DFT results

Formula & Space group & System & expt. & Functional & Remark & Result \\
\hline
ZnV$_3$ & Pmm2 & - & - & SevenNet-l3i5 (machine-learned potential) & doubtful: it relaxed to a cell whose proportions differ from the given one's by over 8% & lowest optical-branch frequency at the BZ center (negative for an imaginary mode) -92.44 1/cm \\
Y2Sc4AlN7 & R3m & - & - & PET-OMat-S (machine-learned potential) & - & formation energy -1.7 eV atom⁻¹ \\
CuGaRbAs$_2$ & P$\bar{4}$m2 & at 8 GPa & - & WC & doubtful & electronic DOS in a window of about ±0.2 eV centered on the Fermi energy 0.195 states/eV per atom \\
ordered Zr$_{0.8}$Ti$_{0.2}$O$_2$ & Immm & - & - & PBEsol & doubtful & harmonic mean of the directional hole effective masses 0.688 mₑ \\
Pd$_6$PtMn$_7$ & P4/mmm & - & - & PBEsol & - & D$_{calc}$ 10.03 g/cm3; mean NN distance 2.666 Å; cell parameter a 2.922 Å; unit-cell parameter c 23.62 Å; mean bond length between the Mn site and its 12 nearest neighbours 2.752 Å \\
SbB$_2$N$_3$ & C2/m & - & - & r2SCAN & doubtful & harmonic mean of the directional hole effective masses 0.820 mₑ \\
ordered Zn$_2$Sn$_{0.5}$Si$_{0.5}$O$_4$ & I$\bar{4}$ & - & - & SevenNet-0 (machine-learned potential) & without LO-TO splitting & highest Γ-point phonon frequency 821 1/cm \\
4H diamond (carbon) & P6$_3$/mmc & - & C (diamond, Fd-3m): highest zone-centre phonon 1332 cm⁻¹ (single crystal, T2g, Raman) & PET-MAD-S 1.6 (machine-learned potential) & without LO-TO splitting & highest Γ-point phonon frequency 1300 1/cm \\